WTeSe, two-dimensional (2D) nanosheet, isotropic in-plane strain of +2.25% by GGA-PBE -> ionization energy 4.9 eV